Simulation summary

We ran r2SCAN+rVV10 on the reaction Ge-Se + H2O → Ge-OH + H-Se of one molecule with one Ge-Se bond in amorphous GeSe2 (at one 2.39 Å bond picked as typical, with the attacked Ge bonded to 4 Se, and the leaving Se to 2 Ge at an angle of 78° to the bond, in the product) (remark: a learned potential made the glass) and found that its Ge···Se separation of the attacked centre and the leaving atom is 3.84 Å, its Ge–O_mol distance at the attacked Ge is 1.78 Å, its d(O_molecule–H_transferred) is 3.62 Å and its interatomic distance between the departing Se and the migrating H is 1.47 Å.